{"formula": "NbFeNiSi2", "sg": "I-4m2", "xc": "optPBE-vdW", "bulk modulus [GPa]": 192}
{"formula": "RuAl₅ intermetallic", "sg": "P-3m1, trigonal", "xc": "PBEsol", "bulk modulus [GPa]": 106}
{"formula": "GaInMgSe₂Te₂", "sg": "C2, monoclinic", "xc": "PET-MAD-S 1.6 (machine-learned potential)", "bulk modulus [GPa]": 31}
{"formula": "Ba₂P (barium phosphide)", "sg": "I4/mmm, tetragonal", "xc": "HSE06", "bulk modulus [GPa]": 27}
{"formula": "LuYRu₂Si₂ (lutetium yttrium ruthenium silicide)", "sg": "P4mm, tetragonal", "xc": "PBEsol", "bulk modulus [GPa]": 119}
{"formula": "Li₂BaSrAs₂ (lithium barium strontium arsenide)", "sg": "P-3m1, trigonal", "xc": "N12", "bulk modulus [GPa]": 38}
{"formula": "GeNbSiV", "sg": "Pmm2, orthorhombic", "xc": "PET-MAD-S 1.6 (machine-learned potential)", "bulk modulus [GPa]": 149}
{"formula": "Cs₂Ba₂BiSb (cesium barium bismuth antimonide)", "sg": "P-4m2, tetragonal", "xc": "PBEsol", "bulk modulus [GPa]": 17}
{"formula": "BaCaO₆RaS", "sg": "F-43m, cubic", "xc": "PBEsol+D3(BJ)", "bulk modulus [GPa]": 137}
{"formula": "Ba2ZnAsP", "sg": "Ima2", "xc": "PET-MAD-S 1.6+D3(BJ) (machine-learned potential)", "bulk modulus [GPa]": 46}
{"formula": "F₂OSc₂Se", "sg": "R-3m, rhombohedral", "xc": "PBEsol", "bulk modulus [GPa]": 130}
{"formula": "Al8As3N5", "sg": "I-4m2", "xc": "PET-OMat-S (machine-learned potential)", "bulk modulus [GPa]": 117}